{"formula": "ZrTiN2Cl2", "sg": "P2/m", "xc": "PBE+D3(BJ)", "lattice constant a [Å]": 6.026, "cell length b [Å]": 3.490, "c-axis lattice parameter [Å]": 9.306, "volumetric mass density [g cm⁻³]": 4.138, "mean nearest-neighbour distance [Å]": 2.229, "cell angle beta (conventional cell) [°]": 102.5}
{"formula": "Al2TaNbO8", "sg": "Cm", "xc": "DFT (PBEsol)", "lattice constant a [Å]": 12.15, "cell length b [Å]": 3.775, "c-axis lattice parameter [Å]": 6.462}
{"formula": "Sc2GaN3", "sg": "P-1", "case": "titanium-for-scandium substitution (site 3 of 3), 1 in 8", "xc": "DFT (PBE)", "lattice constant a [Å]": 3.114, "cell length b [Å]": 5.456, "c-axis lattice parameter [Å]": 8.198, "average distance from the dopant site to its 6 nearest neighbors [Å]": 2.159, "change in average atomic volume [%]": -1.378}
{"formula": "SnGe6Si", "sg": "P3m1", "case": "aluminum-for-silicon substitution, 1 in 4", "xc": "DFT (PBE)", "lattice constant a [Å]": 4.119, "c-axis lattice parameter [Å]": 13.61, "average distance from the dopant site to its 4 nearest neighbors [Å]": 2.501, "change in average atomic volume [%]": 0.305}
{"formula": "Y2TaNbO8", "sg": "C2", "xc": "DFT (r2SCAN)", "lattice constant a [Å]": 7.026, "cell length b [Å]": 10.98, "c-axis lattice parameter [Å]": 5.075, "cell angle beta (conventional cell) [°]": 131.1}
{"formula": "Mg2CdZnO4", "sg": "P4/mmm", "xc": "DFT (r2SCAN)", "lattice constant a [Å]": 4.396, "c-axis lattice parameter [Å]": 4.399}
{"formula": "GaAlP2", "sg": "P3m1", "case": "lead-for-aluminum substitution (site 2 of 3), 1 in 9", "xc": "DFT (r2SCAN)", "lattice constant a [Å]": 3.894, "c-axis lattice parameter [Å]": 19.08, "average distance from the dopant site to its 4 nearest neighbors [Å]": 2.675, "change in average atomic volume [%]": 2.314}
{"formula": "Ti2CN", "sg": "I4_1/amd", "case": "arsenic-for-nitrogen substitution, 1 in 8", "xc": "DFT (r2SCAN)", "lattice constant a [Å]": 4.343, "c-axis lattice parameter [Å]": 8.742, "average distance from the dopant site to its 6 nearest neighbors [Å]": 2.344, "change in average atomic volume [%]": 4.844}
{"formula": "CdZn3S2Se2", "sg": "Cmm2", "xc": "DFT (PBEsol)", "lattice constant a [Å]": 7.907, "cell length b [Å]": 7.952, "c-axis lattice parameter [Å]": 5.606}
{"formula": "HgZnSe2", "sg": "P3m1", "case": "bismuth-for-selenium substitution (next to 3 Hg and 1 Zn), 1 in 16", "xc": "DFT (r2SCAN)", "lattice constant a [Å]": 4.153, "c-axis lattice parameter [Å]": 14.14, "average distance from the dopant site to its 4 nearest neighbors [Å]": 2.753, "change in average atomic volume [%]": 1.230}
{"formula": "Lu2CdS4", "sg": "I4_1/amd", "case": "indium-for-lutetium substitution, 1 in 8", "xc": "DFT (PBEsol)", "lattice constant a [Å]": 7.744, "c-axis lattice parameter [Å]": 10.94, "average distance from the dopant site to its 6 nearest neighbors [Å]": 2.633, "change in average atomic volume [%]": -0.170}
{"formula": "Ag3AuS2", "sg": "R32", "xc": "DFT (LDA)", "lattice constant a [Å]": 7.419, "c-axis lattice parameter [Å]": 8.240, "volumetric mass density [g cm⁻³]": 7.416, "mean nearest-neighbour distance [Å]": 2.319, "minimum distance between any two atoms [Å]": 2.278, "measured": "Ag3AuS2 (uytenbogaardtite, R-3c): density 8.3 g/cm³"}